When a neutral Al atom on In's site in clean InAs(001)-(2×4)β2 (2.96 nm² cell) is calculated with RPBE//r²SCAN+rVV10 (remark: r2SCAN+rVV10 missed its lab check), the E_seg (layer 6 → layer 2, fourfold site), negative if favorable is 0.24 eV, the energy change on moving the atom from the sixth atomic layer to a threefold second-layer site, negative if favourable is 0.41 eV and the segregation energy from the sixth to the fourth atomic layer, negative if favourable is -0.04 eV.